## MgSiSb2 [I-42d]
SevenNet-l3i5 (machine-learned potential) results
average volume per atom: 31.1 Å3/atom

## NiZnAl [Imma]
PBEsol results
E_form: -0.32 eV per atom

## cubic Cr₃Al [Pm-3n]
PBEsol results
remark: without LO-TO splitting
highest-frequency Γ mode without LO–TO splitting: 425 cm^-1

## hexagonal Nb₃N [P-6m2]
RPA@r2SCAN results
E_form: -0.42 eV per atom

## orthorhombic NbAuLi [Cmme]
PBEsol results
E_form: -0.24 eV per atom

## Hf2GaN [R3m], at 2.5 GPa
HSE06 results
calculated band-gap energy: 0.00 eV

## B2 PdIn, +0.75% uniaxial strain along [111]
r2SCAN results
average volume per atom: 17.5 Å3/atom

## orthorhombic VRu₂ [Immm]
OFR2 results
average volume per atom: 13.4 Å3/atom

## trigonal Ag₂Ga₃ [P-3m1]
RPA@r2SCAN results
E_form: 0.11 eV per atom

## tetragonal HfMo₂VC₄ [I4/mmm], on the lattice of HfNb2VC4
TM results
density of states within about 0.2 eV of the Fermi energy: 0.575 states/eV per atom

## tetragonal In₂GaAl₂P₅ [I-4m2]
r2SCAN+D3(BJ)-ATM results
calculated min. direct gap: 1.843 eV

## orthorhombic BeZnTe₂ [Pmc2₁]
PET-MAD-S 1.6 (machine-learned potential) results
average volume per atom: 25.6 Å3/atom

## tetragonal V₂IrCu [P4/mmm]
SG4 results
average volume per atom: 13.0 Å3/atom

## BeHgZn2S4 [R3m], +0.75% uniaxial strain along [1-100]
HSE06 results
calculated min. direct gap: 2.022 eV

## rhombohedral CaZn₃Se₄ [R3m]
HISS+SOC results
average volume per atom: 25.4 Å3/atom

## KNaAg2C4N4 [P2/m]
AM05 results
calculated band-gap energy: 3.25 eV